Calculated properties

Formula & Case & Functional & Remark & Result \\
\hline
ZnO (wurtzite), Ca content 50% of cation sites & stress-free, one quasi-random Zn24Ca24O48 cell, single domain & DFT (PBEsol) & the same calculation in r2SCAN+rVV10 missed its lab check & effective d33,f of a film clamped by its substrate, along c 29.93 pm/V \\
ZnO (wurtzite), Cd content 25% of cation sites & (0001) film at -3% biaxial strain, one quasi-random Zn36Cd12O48 cell, single domain & r2SCAN meta-GGA & the same calculation in r2SCAN+rVV10 missed its lab check & effective d33 of a film clamped by its substrate, along the film normal 4.18 pm/V \\
(Zn, Hf)-codoped w-GaN with Zn on 8.33% and Hf on 8.33% of cation sites & (0001) film at +2% biaxial strain, one quasi-random Ga40Zn4Hf4N48 cell, single domain & r2SCAN meta-GGA & the same calculation in r2SCAN+rVV10 missed its lab check & effective d33 of a film clamped by its substrate, along the film normal 4.87 pm/V \\
Hf0.5Zr0.5O2 (polar orthorhombic, No. 29) doped with La and Mo on 12.5% and 6.25% of the cation sites respectively & stress-free, one quasi-random Hf13Zr13La4Mo2O64 cell, single domain, axis 1 the long one and 3 along the polarization as counted from fluorite & r2SCAN meta-GGA & not checked against measurements & effective d33,f of a film clamped by its substrate, along c -5.99 pm/V \\
ZnO (wurtzite), Cd content 8.33% of cation sites & (0001) film at +1% biaxial strain, one quasi-random Zn44Cd4O48 cell, single domain & r2SCAN meta-GGA & the same calculation in r2SCAN+rVV10 missed its lab check & effective d33 of a film clamped by its substrate, along the film normal 7.71 pm/V \\